Simulation summary

Pb2BiTaO6 in P4/mmm; PBE; electronic density of states near the Fermi level (within about 0.2 eV) 0.163 states/eV per atom
PbGe2 in P-3m1, on the lattice of SnGe2; LAK; electronic density of states near the Fermi level (within about 0.2 eV) 0.106 states/eV per atom
Ni2Pd in Immm, +1.5% uniaxial strain along [001], other dimensions held; AM05; electronic density of states near the Fermi level (within about 0.2 eV) 1.785 states/eV per atom; ⟨vF⟩ 2.212 10⁵ m/s; spin polarisation of the electronic states near the Fermi level -82.58 %; largest local spin magnetic moment μ_spin 0.757 μ_B
FeKSSe in Cc, +3.6% biaxial strain in the (001) plane; r²SCAN (remark: not the ground state); electronic density of states near the Fermi level (within about 0.2 eV) 0.348 states/eV per atom; spin polarisation of the electronic states near the Fermi level 99.96 %; largest local spin magnetic moment μ_spin 2.669 μ_B
Mo7Ti in P2/m; PBE; electronic density of states near the Fermi level (within about 0.2 eV) 0.557 states/eV per atom
NiPdCo2Ge4 in Pm, +1% uniaxial strain along [010]; PBE; electronic density of states near the Fermi level (within about 0.2 eV) 0.300 states/eV per atom
NbTiO4 in I-4m2, +1.6% uniaxial strain along [110]; r²SCAN; electronic density of states near the Fermi level (within about 0.2 eV) 0.417 states/eV per atom; spin polarisation of the electronic states near the Fermi level 77.78 %; largest local spin magnetic moment μ_spin 0.506 μ_B; strain energy per atom 1.184 meV/atom; uniaxial stress (+ tensile, − compressive) 2.003 GPa
AgInO in P4/mmm; r²SCAN; electronic density of states near the Fermi level (within about 0.2 eV) 0.154 states/eV per atom; ⟨vF⟩ 7.285 10⁵ m/s
Sb2AlAs3 in I-4m2; LAK; electronic density of states near the Fermi level (within about 0.2 eV) 0.331 states/eV per atom
PdPtCo2 in P4/mmm; SCAN; electronic density of states near the Fermi level (within about 0.2 eV) 0.793 states/eV per atom; ⟨vF⟩ 3.990 10⁵ m/s; spin polarisation of the electronic states near the Fermi level -64.25 %; largest local spin magnetic moment μ_spin 2.174 μ_B
Hf2ZrBC2 in P3m1, +2% uniaxial strain along [0001]; PBE; electronic density of states near the Fermi level (within about 0.2 eV) 0.233 states/eV per atom; strain energy per atom 4.531 meV/atom; uniaxial stress (+ tensile, − compressive) 5.495 GPa
WNbS3Te in P3m1; rev-vdW-DF2; electronic density of states near the Fermi level (within about 0.2 eV) 0.483 states/eV per atom
AuZn in P63/mmc, on the lattice of AuSn; vdW-DF; electronic density of states near the Fermi level (within about 0.2 eV) 0.231 states/eV per atom
SnGe6Si in R3m, +2% biaxial strain in the (11-20) plane, other dimensions held; GFN1-xTB (tight binding); electronic density of states near the Fermi level (within about 0.2 eV) 0.047 states/eV per atom; strain energy per atom 9.293 meV/atom; average in-plane stress (σxx + σyy)/2 (tensile > 0) 2.829 GPa
MnCdAsCl in P-6m2; LDA (remark: doubtful); electronic density of states near the Fermi level (within about 0.2 eV) 0.111 states/eV per atom; spin polarisation of the electronic states near the Fermi level -12.17 %
NiSbTe4 in P2/m, +1.6% uniaxial strain along [100]; LDA; electronic density of states near the Fermi level (within about 0.2 eV) 0.584 states/eV per atom